Computed values

| Crystal | Space group | Theory | Polycrystalline P-wave velocity V$_{P}$ [km s⁻¹] | Polycrystalline transverse sound velocity [km s⁻¹] | Debye characteristic temperature from elastic data [K] |
|---|---|---|---|---|---|
| Ruddlesden-Popper Ba2SnO4 | I4/mmm | r2SCAN, from the elastic constants | 5.29 | 2.91 | 379 |
| monoclinic Lu$_{2}$O$_{2}$(O$_{2}$) | C2/m | r2SCAN, from the elastic constants | 5.42 | 2.87 | 412 |